Calculated properties

According to r2SCAN, orthorhombic Pt₅Al₃ [#55] has a current spin polarization (I_maj − I_min)/(I_maj + I_min) of 0.0 %, a lowest plasma frequency ωp along any direction of 3.13 eV, a maximum plasma frequency over all directions of 4.36 eV, a resistivity × mean free path (ρλ) of 20.5 10⁻¹⁶ Ω m², a product of bulk resistivity and mean free path along the most favourable axis of 16.2 10⁻¹⁶ Ω m² and a resistivity × electron MFP, worst axis of 26.0 10⁻¹⁶ Ω m². According to r²SCAN+rVV10, CsPCl6 [R-3m] has a mass density of 2.88 g/cm³, an E_hull (compound itself excluded from the hull) of 36 meV/atom and a cohesion energy of 2.69 eV per atom. According to r2SCAN, monoclinic RbSbCl₃F [#11] has a mass density of 2.74 g/cm³, an E_hull (compound itself excluded from the hull) of 42 meV/atom and a cohesion energy of 3.10 eV per atom. According to r2SCAN, tetragonal Ta₂Nb₃ [#139] has a mass density of 11.80 g/cm³, an E_hull (compound itself excluded from the hull) of 1 meV/atom and an electronic density of states at the Fermi level N(EF) of 1.35 per eV per atom. According to Boltzmann equation in PET-MAD (on a structure that the potential relaxed and DFT didn't), orthorhombic Na₂AuP [#63] (temperature: 300) has a Λ50 at 300 K (phonon BTE, MLIP) of 6.7 nm. According to PBEsol, LaAcPt2Si2 [P-6m2] has a net spin moment of 0.00 Bohr magnetons per atom. According to r²SCAN+rVV10, tetragonal Ca₃SbF₄ [#123] has a width of the transparency window above the lowest plasmon of 1.34 eV, an energy width of the hyperbolic regime of 2.13 eV, a chroma of 78, a CIE L* of 78, an a* value of -7 and a CIELAB b* of 77. According to PBEsol, half-Heusler MgCuSb [#216] has a calculated bandgap energy of 0.00 eV. According to r²SCAN, of the electrons alone, at long wavelengths, KTl(CN)4 [Cmmm] has a refraction index of 1.491 and a linear birefringence of 0.042. According to r2SCAN, monoclinic Sr₅Mg₆Hg₄P₁₀ [#12] has a mass density of 4.80 g/cm³ and an E_hull (compound itself excluded from the hull) of 27 meV/atom. At the r2SCAN level, monoclinic Cu₂Al₂Si₃P₇ [#5] shows an αV/3 at 300 K (r2SCAN, full QHA) of 4.9 ppm/K and a fraction of the positive contribution to thermal expansion canceled by modes with negative Grüneisen parameters at 300 K (r2SCAN) of 11 %. At the r²SCAN+rVV10 level, hexagonal Ar₃Hg [#194] shows a mass density of 2.73 g/cm³, an E_hull (compound itself excluded from the hull) of 160 meV/atom and a cohesion energy of 0.11 eV per atom.